LAK on r2SCAN geometries gives an In atom (bonded to 6 O; to 5 O without the defect; 2.45 Å from the defect) at interstitial H (charge +1; as a hydroxyl; nearest metals In at 2.4 Å, In at 2.6 Å, Ga at 2.9 Å, Ga at 3.0 Å and Zn at 3.2 Å) in a-InGaZnO4 (low density, 5.24 g/cc) (remark: such values missed their lab check, which had only other elements; a learned potential made the glass) a ¹¹⁵In quadrupolar coupling constant C_Q of 209 MHz.